Task: estimate the ωB97M-V/SMD//B3LYP-D4 result for the Ge(GeH3)(OH)F-GeH3 + CH3COOOH reaction (aqueous Ge-Ge oxidation, cluster model of Ge) (1 M etchant, +3 explicit H2O, multi-step oxidation) (remark: this method missed its lab check; probably too high, as this functional overestimates saddles with a long O-O bond).
Answer: electronic energy of the second transition state relative to the separated reactants (Ge-O forms, Ge-Ge breaks, O-O breaks and H transfer) 47.3 kJ/mol

Q: What does ωB97M-V/SMD//B3LYP-D4 give for the oxidation of the Si–C bond of the SiC or SiCO cluster model Si(OH)2F–CH2SiH3 by CH₃C(O)OOH (aq) (1 M etchant, +3 explicit H2O, multi-step oxidation) (remark: this method missed its lab check; probably too high, as this functional overestimates saddles with a long O-O bond)?
A: The electronic energy of the second transition state relative to the separated reactants (C-O forms, Si-C breaks, O-O breaks and H transfer) is 82.1 kJ/mol.

Q: What does ωB97M-V/SMD//B3LYP-D4 give for NH3-induced Si–Si bond breaking in the water-solvated silicon model cluster SiH3-SiH3 (3 additional explicit water molecules, 1 M etchant, direct pathway without adduct formation) (remark: this method missed its lab check; no saddle was found, so a constrained structure stands in for it)?
A: The electronic energy of the second transition state relative to the separated reactants (Si-O forms) is 91.4 kJ/mol.

Q: What does ωB97M-V/SMD//B3LYP-D4 give for the wet-etch step in which HF and H3O⁺ in water jointly break the Ga-O bond of the Ga2O3 cluster model GaCl2(H2O)-OGa(OH)2(H2O) (3 more waters included explicitly, 1 mol dm⁻³ etchant with its components already associated, metal first takes up the new ligand) (remark: this method missed its lab check; no saddle was found, so a constrained structure stands in for it; includes the metal's uptake of water; the metal may hold too few waters; forms with a further bridge, which can be much lower, were left out)?
A: The electronic energy of the second transition state relative to the separated reactants (Ga-O breaks) is -123.5 kJ/mol.

Task: estimate the ωB97M-V/SMD//B3LYP-D4 result for the aqueous cleavage of the Sn-N bond of Sn(OH)3-NHSn(OH)3 (a cluster model of the oxidised surface of a nitride of Sn) by HF with H3O⁺ (3 further explicit waters, etchant at 1 mol/L, its parts already together, a path on which the metal first binds the new group) (remark: this method missed its lab check; includes the metal's uptake of water; the metal may hold too few waters; forms with a further bridge, which can be much lower, were left out).
Answer: electronic energy of the second transition state relative to the separated reactants (Sn-N breaks and H transfer) -182.4 kJ/mol

Q: What does ωB97M-V/SMD//B3LYP-D4 give for aqueous-phase scission of the indium–oxygen bond in In(OH)2(H2O)-OIn(OH)2(H2O) (a molecular model for In2O3) by HCl (3 more waters included explicitly, 1 mol dm⁻³ etchant with its components already associated, metal first takes up the new ligand) (remark: this method missed its lab check; includes the metal's uptake of water; the metal may hold too few waters; forms with a further bridge, which can be much lower, were left out)?
A: The electronic energy of the second transition state relative to the separated reactants (In-O breaks) is -156.0 kJ/mol.